Computed values

We ran r²SCAN shifted to the HSE06 gap on Sr2Sc2(B2O5)(BO3)2 (P-1) and found that its RI at 589 nm (47° from the c axis) is 1.69, its refractive index for 589 nm light polarised at an angle of 29° to the b-axis is 1.76 and its n(589 nm) at 23° from the a axis is 1.78. When ZnMn5Cl12 (C2/m) is calculated with r²SCAN+U+rVV10 shifted to the HSE06 gap, the refractive index along c* at a wavelength of 589 nm is 1.82, the a-axis refractive index at 589 nm is 1.87 and the b-axis refractive index at 589 nm is 1.87. When RbMg(NH)(NH2) (Pnma) is calculated with r²SCAN+rVV10 shifted to the HSE06 gap, the a-axis refractive index at 589 nm is 1.73, the b-axis refractive index at 589 nm is 1.75 and the refractive index along the c axis at 589 nm is 1.79. We ran r²SCAN shifted to the HSE06 gap on BaPdMoO6 (P312) and found that its refractive index at 589 nm (E ⊥ c) is 2.59 and its refractive index along the c axis at 589 nm is 2.26. When FrVOCl4 (C2) is calculated with r²SCAN+U+rVV10 shifted to the HSE06 gap, the b-axis refractive index at 589 nm is 1.86, the RI at 589 nm (43° from the c axis) is 2.06 and the n(589 nm) at 23° from the a axis is 2.14. When LiYBr4 (P2/m) is calculated with r²SCAN+rVV10 shifted to the HSE06 gap, the RI at 589 nm (42° from the c axis) is 1.87, the b-axis refractive index at 589 nm is 1.91 and the n(589 nm) at 23° from the a axis is 1.94. We ran r²SCAN+U+rVV10 shifted to the HSE06 gap on MnNp2Cl8 (C2/m) and found that its RI at 589 nm (31° from the c axis) is 1.85, its n(589 nm) at 35° from the a axis is 1.92 and its b-axis refractive index at 589 nm is 2.02. When Ti2CoIrSb2 (Pm) is calculated with r²SCAN shifted to the HSE06 gap, the b-axis refractive index at 589 nm is 5.62, the n(589 nm) at 43° from the a axis is 5.65 and the RI at 589 nm (33° from the c axis) is 5.67. When CaNiH3BP2O10 (C2/c) is calculated with r²SCAN+U shifted to the HSE06 gap, the RI at 589 nm (47° from the c axis) is 1.63, the b-axis refractive index at 589 nm is 1.65 and the n(589 nm) at 20° from the a axis is 1.67. When MgRuSbO6 (P4_2nm) is calculated with r²SCAN shifted to the HSE06 gap, the refractive index at 589 nm (E ⊥ c) is 2.60 and the refractive index along the c axis at 589 nm is 2.67. When Na3LiPu2S6 (C2/m) is calculated with r²SCAN shifted to the HSE06 gap, the refractive index along c* at a wavelength of 589 nm is 2.44, the b-axis refractive index at 589 nm is 3.12 and the a-axis refractive index at 589 nm is 3.49. We ran r²SCAN shifted to the HSE06 gap on CuScOTe (P4/nmm) and found that its refractive index at 589 nm (E ⊥ c) is 3.69 and its refractive index along the c axis at 589 nm is 3.54. When Tl2Tb2HfS6 (C2/m) is calculated with r²SCAN+rVV10 shifted to the HSE06 gap, the refractive index at 589 nm nearly parallel to a* is 2.68, the b-axis refractive index at 589 nm is 2.74 and the RI at 589 nm (3° from the c axis) is 2.77. When Cs3Cd2GeBr9 (P-3m1) is calculated with r²SCAN+rVV10 shifted to the HSE06 gap, the refractive index at 589 nm (E ⊥ c) is 2.21 and the refractive index along the c axis at 589 nm is 2.22. When Na3WO3F3 (R3) is calculated with r²SCAN shifted to the HSE06 gap, the refractive index at 589 nm (E ⊥ c) is 1.71 and the refractive index along the c axis at 589 nm is 1.56. When Cs2LaAcO4 (P2/m) is calculated with r²SCAN shifted to the HSE06 gap, the refractive index along c* at a wavelength of 589 nm is 1.90, the b-axis refractive index at 589 nm is 1.95 and the a-axis refractive index at 589 nm is 1.96. We ran r²SCAN+U+rVV10 shifted to the HSE06 gap on Cs2LiVCl6 (P-3m1) and found that its refractive index at 589 nm (E ⊥ c) is 1.77 and its refractive index along the c axis at 589 nm is 1.79. When Cs3ICl2 (P-3m1) is calculated with r²SCAN+rVV10 shifted to the HSE06 gap, the refractive index at 589 nm (E ⊥ c) is 1.66 and the refractive index along the c axis at 589 nm is 1.67. We ran r²SCAN shifted to the HSE06 gap on Ba3Ti2O7 (I4/mmm) and found that its refractive index at 589 nm (E ⊥ c) is 2.24 and its refractive index along the c axis at 589 nm is 2.29. We ran r²SCAN+rVV10 shifted to the HSE06 gap on Rb2SiTeSe2 (C2/m) and found that its b-axis refractive index at 589 nm is 2.06, its refractive index at 589 nm nearly parallel to a* is 2.20 and its RI at 589 nm (6° from the c axis) is 2.33. When AgCuTiS3 (P2_1/m) is calculated with r²SCAN shifted to the HSE06 gap, the b-axis refractive index at 589 nm is 3.76, the n(589 nm) at 33° from the a axis is 3.73 and the RI at 589 nm (50° from the c axis) is 4.22. We ran r²SCAN+rVV10 shifted to the HSE06 gap on Tl4TiS4 (P21/c) and found that its principal refractive index at 589 nm (axis nearly normal to the ab plane) is 2.91, its n(589 nm) at 5° from the a axis is 3.02 and its b-axis refractive index at 589 nm is 3.06. When SrTe3O8 (C2/c) is calculated with r²SCAN shifted to the HSE06 gap, the b-axis refractive index at 589 nm is 2.04, the RI at 589 nm (29° from the c axis) is 2.05 and the n(589 nm) at 55° from the a axis is 2.20. We ran r²SCAN+rVV10 shifted to the HSE06 gap on C8H14N4O4 (P-1) and found that its RI at 589 nm (38° from the c axis) is 1.48, its n(589 nm) at 48° from the a axis is 1.80 and its refractive index for 589 nm light polarised at an angle of 31° to the b-axis is 1.92. When Cs3SrSn2Cl9 (P-3m1) is calculated with r²SCAN+rVV10 shifted to the HSE06 gap, the refractive index at 589 nm (E ⊥ c) is 1.96 and the refractive index along the c axis at 589 nm is 1.95. When C9H10N4O2 (P-1) is calculated with r²SCAN+rVV10 shifted to the HSE06 gap, the refractive index for 589 nm light polarised at an angle of 37° to the b-axis is 1.52, the RI at 589 nm (34° from the c axis) is 1.97 and the n(589 nm) at 45° from the a axis is 2.35. We ran r²SCAN+rVV10 shifted to the HSE06 gap on CsCaNdBr6 (P-31c) and found that its refractive index at 589 nm (E ⊥ c) is 1.75 and its refractive index along the c axis at 589 nm is 1.74. We ran r²SCAN+rVV10 shifted to the HSE06 gap on La6TcBr10 (P-1) and found that its n(589 nm) at 42° from the a axis is 2.38, its refractive index for 589 nm light polarised at an angle of 30° to the b-axis is 2.37 and its RI at 589 nm (19° from the c axis) is 2.73. We ran r²SCAN shifted to the HSE06 gap on UTiO5 (C2/c) and found that its n(589 nm) for E ⊥ bc is 2.36, its b-axis refractive index at 589 nm is 2.44 and its refractive index along the c axis at 589 nm is 2.49. We ran r²SCAN+rVV10 shifted to the HSE06 gap on NbSeS (R3m) and found that its refractive index at 589 nm (E ⊥ c) is 3.08 and its refractive index along the c axis at 589 nm is 2.67. We ran r²SCAN+rVV10 shifted to the HSE06 gap on CsCeCdS3 (Cmcm) and found that its a-axis refractive index at 589 nm is 2.08, its b-axis refractive index at 589 nm is 1.99 and its refractive index along the c axis at 589 nm is 2.07. We ran r²SCAN shifted to the HSE06 gap on Li3Sr2TaN4 (Pnnm) and found that its a-axis refractive index at 589 nm is 2.35, its b-axis refractive index at 589 nm is 2.30 and its refractive index along the c axis at 589 nm is 2.39.